Sc₆CoTe₂ (P6̄2m, hexagonal), neutral Coᵢ, supercell size: 27 atoms, reference: pure elements | MACE-MPA-0 (machine-learned potential) | E_form: 0.1 eV
TaAu₅ (P6̄2m, hexagonal), (101̄0)-oriented surface, 17.1 Å thick layer | HSE12s | N(E) within ~0.2 eV of E_F: 0.388 states/eV per atom
Au₄Cu₄In (I4/m, tetragonal), (100)-oriented surface, 12.1 Å thick layer | r2SCAN | surface energy: 1.1 J/m²
NbV₄Mn₅ (P4/mmm, tetragonal), (110)-oriented surface, 6.1 Å thick layer | PBEsol (remark: doubtful) | surface energy: 3.2 J/m²
InSb₂O₄Br (P4/mmm, tetragonal), neutral V_In, 32-atom supercell | HSE06 | calculated maximum gap around the Fermi energy: 1.728 eV | calculated ε(lowest unoccupied) − ε(highest occupied): 0.000 eV
In₂Al₅GaP₆Sb₂ (Cm, monoclinic) | r2SCAN | hole conductivity effective mass (directional harmonic mean): 0.288 m₀ | energy relative to the composition-weighted average of InGa₃P₃Sb and InAl₃P₃Sb in their P3m1 forms: 4.894 meV/atom
Mg₅Au₃ (P6₃/mcm, hexagonal), Cd_Mg (8-fold site), 1 in every 20 substituted | LDA (remark: doubtful) | N(E) within ~0.4 eV of E_F: 0.322 states/eV per atom
CaMgIn (P4/nmm, tetragonal), (001)-oriented surface, 16.4 Å thick layer | mBEEF (remark: doubtful: it includes the strain energy of another functional's geometry) | surface energy: 0.5 J/m²
ScSe₂ (P1̄, triclinic), nanosheet, layer count 1 | r²SCAN+D3(BJ) | cleavage energy E_cl: 0.4 J/m²
Ca₃SiO₄Br₂ (P1̄, triclinic) | MACE-MPA-0 (machine-learned potential) (remark: without LO-TO splitting) | highest Γ-point phonon frequency: 919 cm-1
PdSe6Cl2 (P21/c), neutral Se vacancy (site 3 of 3), 36-atom cell, from the pure elements | PBEsol (remark: doubtful: it includes the strain energy of another functional's geometry) | E_form: 0.5 eV
AgLiCdSiSe3S (P1) | r2SCAN | calculated density: 4.567 g/cc | average distance from each atom to its closest neighbor: 2.333 Å | unit cell dimension a: 5.710 Å | cell length b: 5.731 Å | unit-cell edge length c: 7.048 Å | average distance between S and its 4 nearest neighbours: 2.417 Å
K₂CuIrH₆ (P3̄m1, trigonal), (112̄0)-oriented surface, 5.6 Å thick layer | PBEsol | conduction band minimum below the vacuum level: 1.5 eV
La₂CoCrO₆ (R3̄, rhombohedral), neutral V_La, supercell size: 40 atoms, reference: pure elements | PBEsol | E_form: 7.7 eV
Ag₃Al (C2/c, monoclinic), (001)-oriented surface, 4.7 Å thick layer | HSE06 | calculated E_gap: 0.0 eV
PdNi₂Zn₃, (110)-oriented slab, ≈8-Å-thick layer | PBEsol | unit cell dimension a: 3.900 Å | cell length b: 9.653 Å | average distance from each atom to its closest neighbor: 2.460 Å | z_max − z_min of the atomic positions: 6.016 Å
Al₂Se₃ (P3m1, trigonal), neutral V_Se (site 2 of 3), 45-atom supercell, Se-rich conditions | PBEsol+D3 (remark: doubtful: it includes the strain energy of another functional's geometry) | E_form: 3.5 eV
wurtzite AlN (P6₃mc, hexagonal), Nb_Al, 1 in every 24 substituted | HSE06 | calculated maximum gap around the Fermi energy: 2.952 eV | calculated ε(lowest unoccupied) − ε(highest occupied): 2.264 eV | M_tot per cell: 2 μ_B; vs experimental value: undoped AlN (wurtzite, P63mc): band gap = 6.2 eV (298 K)
In₂GaP₃ (Cm, monoclinic), neutral V_In (site 3 of 4), 36-atom supercell | HSE06 | calculated maximum gap around the Fermi energy: 1.308 eV | calculated ε(lowest unoccupied) − ε(highest occupied): 0.000 eV
UCoAl (P6̄2m, hexagonal), (101̄0)-oriented surface, 22.3 Å thick layer | r2SCAN (remark: doubtful) | workfunction: 3.1 eV
BaRuRhP2 (I-4m2), (100) surface, 7.9 Å film | HSE06 | calculated E_gap: 0.0 eV
Hf3AlN (Cmcm), Ta substituting for Hf (15-fold site), 1 in 18 | PBEsol | N(E) within ~0.4 eV of E_F: 0.484 states/eV per atom
Ga5Al2P7 (R3m), neutral Li interstitial, 42-atom cell | HSE06 | calculated maximum gap around the Fermi energy: 1.892 eV | calculated ε(lowest unoccupied) − ε(highest occupied): 0.000 eV
YSc2Cu, (110) film, about 8 Å thick (on the ordered crystal's own axes), with Hf for the outermost Sc | MS0 (remark: doubtful) | workfunction: 3.6 eV
Ag₂SnSTe₂ (Cmc2₁, orthorhombic), (100)-oriented surface, 6.6 Å thick layer | r2SCAN | conduction band minimum below the vacuum level: 4.3 eV
SrNiCuZn (R3m, rhombohedral), Co_Ni, 1 in every 8 substituted | MACE-MPA-0 (machine-learned potential) | energy of substitution: 0.7 eV
Au₅Cu (P4/mmm, tetragonal), (110)-oriented surface, 4.0 Å thick layer | r2SCAN | N(E) within ~0.2 eV of E_F: 0.315 states/eV per atom
MgTaPt₂, (110)-oriented slab, ≈12-Å-thick layer | MS-PBEl | N(E) within ~0.2 eV of E_F: 0.604 states/eV per atom
TaWGeSi₃ (P4mm, tetragonal), vanadium-on-W substitution, 1 in every 4 substituted | r2SCAN | energy of substitution: -0.4 eV
CrPd₅P (P4/mmm, tetragonal), neutral P_Cr, 28-atom supercell | r²SCAN+rVV10 | N(E) within ~0.4 eV of E_F: 0.526 states/eV per atom | spin polarisation near the Fermi level: 58.67 % | M_tot per cell: 11.68 μ_B | max. atomic spin moment m_s: 3.658 μ_B
CoPt4Zn (P4/mmm), (110) surface, 7.7 Å film | PBEsol | magnetization M: 0.5 μB/atom
Ta2Pt2SiGe (Pm) | PBEsol | cell volume per atom: 16 Å³ per atom